Computed values

With DD-r2SCAN + one-dimensional multiphonon theory with HSE06 coupling, we obtain for interstitial B in monoclinic HfO2 in P21/c (net spin 0 μB at charge +3 and 1 μB at charge +2, in a metastable form at charge +3) (remark: one charge is never the lowest (negative U); from an extrapolated curve; near or past the s-wave limit, so it only shows fast capture; such values missed their lab check badly, and real capture can be far faster) a direct nonradiative multiphonon electron capture cross section at T = 300 K, initial charge state +3 of 2.5e-12 cm².